Pb<sub>4</sub>Cd<sub>3</sub>Te<sub>3</sub>Se<sub>4</sub> (Cm) by M08-SO => calculated energy gap 2.50 eV
wolframite-type MgWO<sub>4</sub> (P2/c), Si<sub>W</sub>, 1 in 4 by DFT-PBEsol => a 4.623 Å, unit-cell edge length b 5.625 Å, c-axis lattice parameter 4.897 Å, ⟨d<sub>NN</sub>⟩ (dopant site, 6-fold coordination) 1.793 Å, lattice volume change on a per-atom basis -2.946 %
SnSi9 (I-4), neutral Si-on-Sn antisite, 40-atom cell by DFT (r2SCAN) => average outward relaxation of the first-neighbor shell around the defect -0.175 Å, largest displacement of a host atom 0.175 Å
rhombohedral Mn<sub>5</sub>Al<sub>8</sub>, Sb<sub>Al</sub> (next to 7 Al and 5 Mn), 1 in 16 by MACE-MPA-0 (machine-learned potential) => energy of substitution 1.00 eV
RuPtNi<sub>3</sub>Al<sub>5</sub> (P4mm), Fe<sub>Al</sub> (site 2 of 5), 1 in 20 by DFT (r2SCAN) => electronic density of states near the Fermi level (within about 0.4 eV) 0.409 states/eV per atom, spin polarisation in the vicinity of the Fermi level -14.75 %, total spin magnetic moment of the cell 5.442 μ_B, largest atomic spin magnetic moment 3.156 μ_B
Ag2RhBr6 (P-31m) by OFR2 => electronic density of states near the Fermi level (within about 0.4 eV) 0.811 states/eV per atom
PtNi<sub>2</sub>Cu<sub>3</sub>Al<sub>6</sub> (Fmm2), Fe<sub>Cu</sub> (next to 8 Al, 4 Cu and 2 Ni), 1 in 6 by MS-B86bl => electronic density of states near the Fermi level (within about 0.4 eV) 0.299 states/eV per atom, spin polarisation in the vicinity of the Fermi level -7.61 %, total spin magnetic moment of the cell 1.614 μ_B, largest atomic spin magnetic moment 1.477 μ_B
Nb<sub>2</sub>Co<sub>3</sub>Ag (Ama2) by PET-OMat-S (machine-learned potential) => shear modulus (VRH average) 63.27 GPa, aggregate Young's modulus Y (VRH) 169.2 GPa, ν (Hill average) 0.337, longitudinal sound velocity v<sub>l</sub> (polycrystalline) 5.302 km/s, polycrystalline shear wave velocity 2.627 km/s, Debye characteristic temperature from elastic data 362.5 K
WRu3Al2 (P4/mmm), (110) surface, 8.5 Å film by DFT (LDA) => E<sub>vac</sub> − E<sub>F</sub> 4.88 eV
Au<sub>2</sub>Cu<sub>3</sub>InSn<sub>6</sub> (P-3m1) by DFT (r2SCAN) => a 4.320 Å, c-axis lattice parameter 16.00 Å, calculated density 9.062 g/cm3, mean nearest-neighbor separation 2.693 Å, shortest interatomic distance 2.612 Å
SrMg<sub>2</sub>Rh (Cmcm) by DFT (r2SCAN) => electronic density of states near the Fermi level (within about 0.4 eV) 0.485 states/eV per atom
LiAg3I4 (I-42m), neutral Li interstitial, 32-atom cell by DFT (r2SCAN) => largest displacement of a host atom 0.181 Å
SbTeBr (P3m1) by r²SCAN+D3(BJ) => K<sub>0</sub> 23 GPa
2H-CuAlO<sub>2</sub> (P6<sub>3</sub>/mmc), Bi<sub>Cu</sub>, 1 in 8 by hybrid DFT (HSE06) => calculated largest energy gap near the Fermi level 1.319 eV, calculated energy gap between occupied and unoccupied states 0.000 eV
ordered InAs<sub>0.25</sub>Sb<sub>0.75</sub> (P-1), P<sub>As</sub>, 1 in 4 by GAM => electronic density of states near the Fermi level (within about 0.4 eV) 0.558 states/eV per atom
Rb<sub>2</sub>AuCl (R-3m), neutral Li<sub>i</sub>, 28-atom cell, from the pure elements by r²SCAN+D4 (remark: doubtful) => formation energy E<sub>f</sub> 0.27 eV